Computed values

OH-terminated amorphous HfO2 (6.7 OH nm⁻²), C atom (in C3H9Si; bonded to 3 H and Si; one of 3 alike) of the adsorbed product of the step O-H* + SiMe3(NMe2) → O-SiMe3* + HNMe2, surface concentration Γ = 0.84 nm⁻² by r2SCAN+rVV10 (remark: one small patch, and a learned potential made the glass; the product may have lower forms) -> bond length C-H 1.09 Å, bond length C-Si 1.88 Å, height above the adsorbate-free surface's top heavy atom 0.1 Å
a-InGaZnO4 at a low density of 5.53 g/cm³, O atom (bonded to 2 In and 1 Zn; 2.02 Å from the defect) at an O vacancy (charge 0; the missing O was bonded to 3 In and 1 Zn; nearest metals In at 1.7 Å, Zn at 2.0 Å, In at 2.5 Å, In at 2.9 Å and In at 2.9 Å) by HSE06 on r2SCAN geometries (remark: such values missed their lab check; a learned potential made the glass) -> quadrupole coupling C_Q of ¹⁷O 4.80 MHz
alpha-Al2O3 (space group R-3c), Sn on Al's site, charge +1 by r²SCAN (remark: such values missed their lab check, which had only other elements) -> initial-state Al 2p binding-energy shift from the perfect crystal (one atom 2.8 Å from the defect's centre) 0.63 eV, initial-state Al 2p binding-energy shift from the perfect crystal (mean over 3 atoms 2.9 Å from the defect's centre) 0.51 eV, initial-state Al 2p binding-energy shift from the perfect crystal (mean over 2 atoms 3.3 Å from the defect's centre) 0.36 eV
(Mg, Si)-codoped w-AlN with Mg on 4.17% and Si on 4.17% of cation sites, zero pressure, one Al44Mg2Si2N48 SQS by GGA-PBEsol -> longitudinal sound speed along c at open circuit 10.77 km/s
free-standing 2H-phase WSe2 monolayer with one Se atom replaced by N2 by r2SCAN+rVV10 (remark: the same atoms are lower as another defect; such values missed their lab check) -> transition level above valence band (-1/-2) 2.29 eV, transition level below conduction band (-1/-2) -0.58 eV, transition level relative to the vacuum level (-1/-2) -3.06 eV
cyclo[CH2CH2CH2CHCH]* → cyclo[CH2CH2CHCHCH]* + H* on Si-terminated IrSi(011) (b < a < c) by RPBE//rev-vdW-DF2 (remark: not checked against measurements) -> reaction energy (each species adsorbed separately) -0.03 eV
α-cristobalite SiO2(101) surface with 4.9 single silanol groups per nm², surface O atom (bonded to Si, and to Mo of the adsorbate; 0.3 Å below the adsorbate-free surface's top heavy atom) beside the adsorbed product of the step O-MoCl3(OH)* + H2O → O-MoCl2(OH)2* + HCl (earlier: MoCl5 binds at O-H and loses Cl as HCl, then H2O replaces the grafted group's Cl with OH, releasing HCl), surface concentration Γ = 0.61 nm⁻² by PBEsol ΔSCF on r2SCAN+rVV10 geometries (remark: its lab check passed, but had no case like this; the product may have lower forms) -> core-level O 1s binding energy (from the vacuum level of the adsorbate-free surface, calibrated to one measured line) 538.24 eV, core-level O 1s binding-energy shift (relative to the substrate's own line) 0.30 eV
interstitial H near the interface of amorphous SiO2 on amorphous InGaZnO4 (model 2), 5.0 Å into the amorphous InGaZnO4 from interface 1, bonded to 1 O at charge +1, bonded to 2 In at charge -1 by HSE (remark: one site in one model) -> net spin moment (charge state +1) 0.00 μB, length of the H atom's shortest bond, to O (charge state +1) 0.972 Å, intrinsic atomic orbital (IAO) charge of the H atom (charge state +1) 0.38 e
diamond cubic silicon, B_Si–O_i center, charge -1, C1 but nearly Cs symmetry, local vibrational mode: the 5th highest of 5 by r²SCAN -> share of the mode's kinetic energy (on the defect's B) 0.78, share of the mode's kinetic energy (on a Si 2.09 Å from the defect's B, the higher in share of 2 such) 0.09, share of the mode's kinetic energy (on a Si 2.09 Å from the defect's B, the lower in share of 2 such) 0.09, angle of the motion from a ⟨110⟩ direction (for the defect's B) 1 degrees
I⁻ formation from gas-phase BiI by electron attachment with loss of atomic Bi by ωB97M-V//ωB97X-D3(BJ) (remark: not checked against measurements) -> thermochemical threshold energy at 0 K -0.86 eV
the reaction Ru(acac)3* → Ru(CH3C(O)CHC(CH2)O)(acac)2* + H* on Ru(0001) precovered with 5.0 O per nm², 1.59 nm² cell, acac: acetylacetonate by harmonic transition-state theory on rev-vdW-DF2 (remark: this method missed its lab check on clean surfaces' barriers; any barrier to entering the layer is left out; may be too fast, as any rise to the separated fragments isn't counted) -> log10 of the reaction probability per collision from the gas (300 °C, if the layer doesn't block it) 0.0
amorphous In-Ga-Zn oxide (In:Ga:Zn = 2:1:2), Ga atom (bonded to 4 O; 3.51 Å from the defect) at an O vacancy (charge 0; the missing O was bonded to 3 In and 1 Ga; nearest metals Ga at 1.6 Å, In at 1.9 Å, In at 2.4 Å, In at 2.4 Å and Ga at 3.5 Å) by HSE06 on r2SCAN geometries (remark: such values missed their lab check; a learned potential made the glass; the sign means little, as η is near 1) -> quadrupole coupling C_Q of ⁷¹Ga 23.7 MHz
a-Si3N4 surface model with 4.3 NH2 sites and 4.3 NH sites per nm², etch step (*N)3SiF + HF(g) + H2O(g) → (*N)2SiF2 + *NH + H2O(g) (HF breaking the Si-N back bond, with H2O as the proton's relay), cleavage of the 1.74 Å bond of the Si initially coordinated by F at 1.61 Å and N at 1.74, 1.74 and 1.75 Å, cell area 1.16 nm² by r2SCAN+rVV10 (remark: not checked against measurements; one patch of a glass that a learned potential made; one site of one small amorphous model; the surface is metastable, as it has a lower form) -> co-adsorption energy of both molecules before reaction (negative if bound) -1.34 eV
Al5W (space group No. 182), single-crystalline, (10-11) top surface, in-plane current with I ⟂ [-12-10], specularity parameter p = 0 at all surfaces by r2SCAN + a Boltzmann size-effect model (remark: not checked against measurements; its bulk resistivity comes from a calculation that missed its lab check) -> thin-film resistivity at 295 K (5 nm thick) 35.6 μΩ cm, thin-film resistivity at 295 K (10 nm thick) 25.1 μΩ cm, thin-film resistivity at 295 K (20 nm thick) 19.1 μΩ cm
gas-phase dissociation Ni(allyl)2 → Ni(allyl) + allyl by ωB97M-V//ωB97X-D3(BJ) (remark: not checked against measurements) -> bond dissociation energy at 0 K 3.26 eV
bare Mo(110), C atom (in C11H13Hf; bonded to 2 C and Hf, and to 2 Mo of the surface) of reacted HfCp2Me2 (split into C11H13Hf (on Mo) and CH3 (on Mo)), coverage 0.89 per nm² by r2SCAN ΔSCF on r2SCAN+rVV10 geometries (remark: not checked against measurements; other products may be lower) -> core-level C 1s binding-energy shift (relative to C bonded to H, 2 C and Hf in gaseous HfCp2Me2, after adding the adsorbate-free surface's work function) -1.31 eV, initial-state part of the C 1s shift (relative to C bonded to H, 2 C and Hf in gaseous HfCp2Me2, after adding the adsorbate-free surface's work function) 1.31 eV, final-state (screening) part of the C 1s shift (relative to C bonded to H, 2 C and Hf in gaseous HfCp2Me2, after adding the adsorbate-free surface's work function) -2.62 eV
reaction AlCpCl2* → AlCl2* + (Cp)* on Al/Ir-terminated IrAl(110) by rev-vdW-DF2 (remark: this method puts whole depositions too far uphill) -> reaction energy (each species adsorbed separately) 0.13 eV
tungsten (space group No. 223), Co diffusion by exchange with a vacancy, W-site substitutional–vacancy pair, vacancy also on the W site by r²SCAN (remark: not checked against measurements) -> migration barrier (along [001]) 3.03 eV, upper bound on the migration barrier (in all three dimensions) 3.06 eV, top of the highest hop in which the guest moves (above the lowest guest-vacancy pair) 2.36 eV, solute-vacancy binding energy (positive if they attract) 0.14 eV
amorphous phase of In-Ga-Zn-O with 2:1:1 cation stoichiometry, O atom (bonded to 2 In and 1 Ga; 2.81 Å from the defect) at interstitial H (charge +1; as a hydroxyl; nearest metals Zn at 2.5 Å, In at 2.5 Å, In at 2.6 Å, Ga at 2.7 Å and In at 3.1 Å) by r²SCAN (remark: such values missed their lab check; a learned potential made the glass) -> quadrupole coupling C_Q of ¹⁷O 5.76 MHz, field-gradient asymmetry η 0.54
Si0.5Ge0.5(100)-(2×1) with one H per dimer atom, etch step Cl2(g) → Cl (on a further Ge) + Cl (on a further Si), with the surface's Si-Ge parted (the first reaction of Cl2 near the Si-Ge dimer bond of (*Ge)2(*GeH)SiH), 1.22 nm² cell, Ge site starting with one 1.54 Å bond to H and 2.40, 2.41 and 2.44 Å bonds to Si by transition-state theory on r2SCAN+rVV10 (remark: this method missed its lab check on barriers; another bond may react more easily; one random arrangement of the alloy) -> log10 of the rate of crossing the barrier in s⁻¹ (from the gas at 1 Torr, per free site, 25 °C) 1.0, log10 of the rate of crossing the barrier in s⁻¹ (from the gas at 1 Torr, per free site, 250 °C) 1.6, log10 of the rate of crossing the barrier in s⁻¹ (from the gas at 1 Torr, per free site, 600 °C) 2.1, log10 of the rate constant of crossing the barrier in s⁻¹ (from the adsorbed state, 25 °C) 7.1, log10 of the rate constant of crossing the barrier in s⁻¹ (from the adsorbed state, 250 °C) 9.2, log10 of the rate constant of crossing the barrier in s⁻¹ (from the adsorbed state, 600 °C) 10.3
WO2I(a) → WO2(a) + I(a) on the Si-terminated (112) face of the tetragonal polymorph of WSi2 by harmonic transition-state theory on r2SCAN+rVV10//rev-vdW-DF2 (remark: the same calculation in rev-vdW-DF2 missed its lab check on barriers) -> log10 of the forward rate constant in s⁻¹ (200 °C) 10.3, log10 of the forward rate constant in s⁻¹ (300 °C) 10.7, log10 of the forward rate constant in s⁻¹ (400 °C) 10.9
beta-gallium oxide, Au_i by HSE (remark: a lower state may be missing; spin-orbit coupling matters here, and is left out; less sure for a partly filled d or f shell; the host's gap may be too narrow; this method missed its lab check) -> transition level above valence band (+3/+1) 1.24 eV, transition level below conduction band (+3/+1) 2.99 eV
amorphous In-Zn oxide (In:Zn = 1:1), In atom (with a share of the trapped electrons; neighbours O at 2.18, 2.21, 2.27, 2.35 and 2.41 Å; nearest metal Zn at 2.71 Å; 2.0 Å from the defect) at an O vacancy (charge 0; the missing O was bonded to 2 In and 3 Zn; nearest metals Zn at 1.7 Å, In at 2.0 Å, Zn at 2.2 Å, Zn at 2.6 Å and In at 2.6 Å) by HSE06 ΔSCF on r2SCAN geometries (remark: not checked against measurements; a learned potential made the glass) -> core-level In 3d binding-energy shift (relative to its element's mean in the defect-free film) -0.43 eV
Ag substituting for Al at the (101)[010] symmetric tilt grain boundary in θ-CuAl2, 1.08 solute atoms per nm² by GGA-PBEsol (remark: not checked against measurements; a lower structure of the clean boundary exists) -> segregation energy from the same sort of site in bulk CuAl2 (negative if bound) (most stable site) -0.22 eV